First-principles data

With DD-r²SCANH, we obtain for a neutral Zn vacancy (site 4 of 6) in Zn8SSe7 (P1) (32-atom cell) a calculated HOMO-LUMO gap of 0.000 eV and a largest atomic spin magnetic moment of 0.021 Bohr magnetons.
Calculations on Sn at the As position in tetragonal AgIn$_{3}$As$_{2}$Se$_{2}$ (P$\bar{4}$m2) (site fraction 1/8) with GAM yield a calculated HOMO-LUMO gap of 0.000 eV.